Calculated properties

[LC-ωPBE-D3(BJ)/SMD//B3LYP-D4] Si-Cl bond cleavage in SiH(SiH3)2-Cl (cluster model of halogen-etched Si) by aqueous OH⁻, extra explicit H2O: 3, etchant: 1 mol/L, pathway: direct, no adduct (remark: this method missed its lab check; no saddle was found, so a constrained structure stands in for it; in ωB97M-V/SMD it lies below a neighboring minimum, so is no barrier from that side): free energy of activation (ΔG‡) measured from the separate reactants for Si-Cl bond rupture accompanied by Si-O bond formation and hydrogen transfer at 25 °C = 38.3 kJ mol⁻¹
[r2SCAN-D4//ωB97X-D3(BJ)] gaseous As(OH), name: hydroxoarsenic (remark: not checked against measurements): vertical IE = 8.66 eV, adiabatic IE = 8.53 eV, vertical EA = 0.64 eV, adiabatic EA = 0.76 eV, vertical detachment energy (VDE) of the anion = 0.84 eV
[B2GP-PLYP-D3(BJ)//ωB97X-D3(BJ)] gaseous CF3CH2CH3, name: 1,1,1-trifluoropropane: vertical IE = 12.96 eV, adiabatic IE = 11.58 eV
[transition-state theory on RPBE//r2SCAN+rVV10] hydroxylated (0001) surface of hexagonal La2O3 with 10.0 OH groups per nm², reaction O-H* + O-HfCl3* → (O)2HfCl2* + HCl (later ligand exchange; following O-H* + HfCl4 → O-HfCl3* + HCl; the grafted Hf is bonded to one O and two OH of the surface), 1.20 nm² simulation cell (remark: r2SCAN+rVV10 missed its lab check on barriers; a lower path may exist; the products lie above the transition state; the saddle may be that of another motion): log10(k/s⁻¹) at 100 °C = -3.6, log10(k/s⁻¹) at 200 °C = 0.2, log10(k/s⁻¹) at 300 °C = 2.6, log10(k/s⁻¹) at 400 °C = 4.3
[r2SCAN-D4/SMD//B3LYP-D4] splitting of the silicon–hydrogen bond of Si(GeH3)(OH)2–H (a cluster mimicking SiGe) by solvent water, 3 additional explicit water molecules, pure water, associative mechanism (remark: this method missed its lab check; in ωB97M-V/SMD it lies below a neighboring minimum, so is no barrier from that side): first transition-state Gibbs energy referenced to infinitely separated reactants (silicon–oxygen bond formation and 2 hydrogen transfers, 25 °C) = 66.1 kJ mol⁻¹
[transition-state theory on r2SCAN+rVV10] bare Ru(0001), (tert-butylimido)tris(dimethylamido)tantalum adsorbed, 1.01 nm² cell (remark: crowded by its periodic images): Arrhenius activation energy of molecular desorption at 250 °C = 4.04 eV, log10(ν_des / s⁻¹) for desorption of the intact molecule at 250 °C = 23.7, log10[k_des,mol (s⁻¹)] at 150 °C = -24.5, log10[k_des,mol (s⁻¹)] at 250 °C = -15.2, log10[k_des,mol (s⁻¹)] at 350 °C = -9.0, log10[k_des,mol (s⁻¹)] at 450 °C = -4.5
[r2SCAN with HSE06 band edges] ZrSiO4 (space group I41/amd, tetragonal), point defect Bi_Zr (remark: this method missed its lab check on levels): zero-phonon line (ZPL) for electron capture at q = 0 = 4.36 eV, structural relaxation energy after a defect of charge 0 captures an electron = 0.88 eV, avg. phonon energy (e⁻ capture at q = 0) = 91 meV, lower bound on the Huang–Rhys factor S for electron capture in charge state 0 = 9.7, classical barrier for nonradiative electron capture in the 0 charge state = 3.43 eV, emission linewidth at 300 K for electron capture by the 0 charge state = 0.69 eV
[ωB97M-V//r2SCAN+rVV10] SiH3(NiPr2) adsorbed on OH-terminated 4H-SiC(0001), with one OH on each top Si atom, molecular adsorption, coverage 1.02 nm⁻² (remark: not checked against measurements; an idealized termination): adsorption energy E_ads (negative = exothermic) = -0.61 eV
[r2SCAN+rVV10//rev-vdW-DF2] W(110) with adsorbed SiH (remark: the same calculation in rev-vdW-DF2 missed its lab check): formation energy w.r.t. SiH4(g) + H2(g) = -1.90 eV
[r2SCAN meta-GGA] ZrN (space group Fm-3m, cubic), point defect Mn_Zr: Mn Bader charge = 1.27 e, μ(Mn) = 4.15 μ_B, Ω_rel = -1.9 Å³, minimum Mn-N distance = 2.30 Å
[r2SCAN meta-GGA] bare (111) face of Pt, one impact of a neutral 14.3 eV Xe atom, incident axis tilted 45° from the surface normal, two top-layer Pt atoms 1.69 and 0.41 Å off axis, slab T = 0 K, at the time step of largest force on the projectile (remark: not checked against measurements; one trajectory, not a mean): E_pot relative to the resting slab plus the isolated projectile = 3.75 eV
[r2SCAN meta-GGA] polar orthorhombic (Pca21) HfO2 with Ce on 12.5% of the cation sites, with the dopants filling adjacent cation planes in turn, normal to the polar phase's a axis, stress-free, Hf28Ce4O64 cell: mean static dielectric constant at fixed strain = 24.2, ε_11^S (static, a = long axis) = 21.1, static dielectric constant along b at fixed strain = 26.0, static dielectric tensor component ε_33 at fixed strain, with 3 along the polar axis c = 25.6
[HSE06 on r2SCAN+rVV10 geometries] (Gd, Nb) co-doped monoclinic HfO2 (P21/c) with 12.5% Gd and 12.5% Nb on the cation sites, zero external stress, random alloy modelled by one Hf24Gd4Nb4O64 SQS (remark: not checked against measurements; 4f levels left out): calculated band-gap energy (counting any defect levels) = 4.35 eV
[r2SCAN+rVV10] a proton bound to O at the 180° domain wall on (11-20) in R3c LiTaO3, the Y wall, charge +1, defect at (0.25, 0.625, 0.875) of the non-polar parent's rhombohedral cell, one defect per 81 Å² of wall (remark: not checked against measurements; uncorrected for its images' field, which can attract the wall): absolute domain-to-domain energy difference of the defect = 0.007 eV
[HSE06 hybrid DFT] F_O in the TiN(001)–m-ZrO2(010)–TiN(001) capacitor stack with 5.5 surplus O per nm², interface #1, 2.0 Å from the electrode's outermost atomic layer, first shell of 1 Ti and 2 Zr, 9.2×10¹³/cm² (remark: one site in one model): defect-to-electrode electron transfer (Bader charge analysis) = 0.36, Q_Bader(F) = -0.81 e
[r2SCAN meta-GGA] non-crystalline In–Ga–Zn oxide with [In]:[Ga]:[Zn] = 2:3:1, O atom (bonded to 3 In; 3.34 Å from the defect) at interstitial H (charge -1; as a hydroxyl; nearest metals Zn at 2.4 Å, In at 2.5 Å, In at 2.5 Å, In at 2.6 Å and In at 2.9 Å) (remark: such values missed their lab check; a learned potential made the glass; metals trap two of the electrons, and in HSE06 such forms are almost never as stable as charge +1; includes a lasting rearrangement of the glass): ¹⁷O quadrupolar coupling constant C_Q = -4.18 MHz, electric field gradient asymmetry parameter = 0.55
[rev-vdW-DF2] elementary step CHOH* → COH* + H* on the Al-terminated (110) surface of γ-TiAl (remark: this method missed its lab check): activation energy from the adsorbed reactant = 0.29 eV
[harmonic transition-state theory on optB88-vdW//rev-vdW-DF2] the reaction H2* + Cl* → HCl* + H* on Ir(111) precovered with 5.8 I per nm², 1.03 nm² cell (remark: the same calculation in rev-vdW-DF2 missed its lab check on clean surfaces' barriers; an adsorbed state may be short-lived; only a state on top of the layer, and a chemisorbed one may have been missed): log10 of the site-normalized forward rate constant in s⁻¹ at unit coverages, 200 °C = 3.7, log10 of the site-normalized forward rate constant in s⁻¹ at unit coverages, 300 °C = 4.8, log10 of the site-normalized forward rate constant in s⁻¹ at unit coverages, 400 °C = 5.6
[r2SCAN+rVV10] wurtzite Al0.67Sc0.33N co-doped with Mg (2.08% of cation sites) and Hf (2.08% of cation sites), zero external stress, random alloy modelled by one Al30Sc16HfMgN48 SQS: cell volume normalised by the number of cation sites = 23.26 Å³, ratio of the c to the a lattice parameter = 1.522, mean wurtzite internal parameter u = 0.3968
[r2SCAN+rVV10//rev-vdW-DF2] reaction Al(N(CH3)2)(iPr-amd)* → Al(iPr-amd)* + N(CH3)2* on Al/Ni-terminated NiAl(110), iPr-amd: N,N'-diisopropylacetamidinate (remark: this method puts whole depositions too far uphill): reaction energy at infinite separation of the adsorbed species = 0.73 eV
[RPBE] TaN (space group P-6m2, hexagonal), WC-type crystal, [2-1-10] compressive loading, cell otherwise free to relax: compressive load per unit instantaneous area at 12% axial shortening = 102.2 GPa, compressive load per unit instantaneous area at 14% axial shortening = 127.6 GPa, compressive load per unit instantaneous area at 16% axial shortening = 155.4 GPa, compressive load per unit instantaneous area at 18% axial shortening = 186.5 GPa, compressive load per unit instantaneous area at 20% axial shortening = 220.8 GPa
[LAK on r2SCAN geometries] a-InGaZnO4 model prepared by cooling at 3 K/ps, Ga atom (neighbours O at 1.80, 1.81 and 1.88 Å; nearest metal In at 2.93 Å; 1.71 Å from the defect) with the most spin in its sphere at an O vacancy (charge +1; the missing O was bonded to 2 In and 1 Ga; nearest metals Ga at 1.7 Å, In at 1.9 Å, In at 2.4 Å, Zn at 3.2 Å and Zn at 3.3 Å) (remark: a learned potential made the glass; this form is never the stable one in HSE06): s-orbital spin population in the atom's PAW sphere = 0.062 electrons, l = 1 projected spin population in the atom's PAW augmentation sphere = 0.098 electrons, d-orbital spin population in the atom's PAW sphere = 0.013 electrons
[DFT (PBEsol)] (2×1)-reconstructed Si0.5Ge0.5(100) surface with each dimer atom capped by a single H, band of the bend of GeH bonded to three Si (mixed with the bend of GeH bonded to Ge and two Si; 2 modes per cell) at the reacting site before the step Si-H* + MoO2Cl2 → Si-MoO2Cl* + HCl, slab model with a cell area of 1.2 nm² (remark: not checked against measurements; one random arrangement of the alloy): per-cell infrared absorption intensity for light polarized normal to the surface = 0.2 km/mol
[transition-state theory on r2SCAN+rVV10] amorphous Si3N4 with 4.3 NH2 and 4.3 NH per nm², reaction N-H* + Mo(NtBu)2(NMe2)2 → N-Mo(NtBu)2(NMe2)* + HNMe2 (Mo(NtBu)2(NMe2)2 = bis(tert-butylimido)bis(dimethylamido)molybdenum) at a full inhibitor layer of butanal (bound by butanal → C4H8O*; 0.9 per nm²), 1.16 nm² cell, gas at 10 Pa (remark: not checked against measurements; crowded by its periodic images; its edge-sharing tetrahedra may be unusually reactive; one patch of a glass that a learned potential made; the slab has a lower form; with estimated vibrations): Arrhenius activation energy of the reaction from the adsorbed state at 250 °C = 0.76 eV, log10 of the pre-exponential factor for the reaction from the adsorbed state in s⁻¹ at 250 °C = 11.4, log k (base 10, k in s⁻¹) for the surface reaction from the adsorbed state at 250 °C = 4.0